DFT results

| Formula | System | Method | Theoretical Eg (direct) [eV] |
|---|---|---|---|
| lithium niobite (LiNbO2) | -1% uniaxial strain along [11-20] | GW (G₀W₀@HSE06) | 2.649 |